Calculated properties

calcium on (110)-oriented silicon capped with 1 atomic layers of BeTe by PBEsol line-up and work functions (HSE06 valence edge cancels) → Fermi-level pinning slope S 0.15
Pt/GaP(110) interface with an interlayer of 2 atomic layers of ZnS by PBEsol line-up and work functions (HSE06 valence edge cancels) → Fermi-level pinning slope S 0.23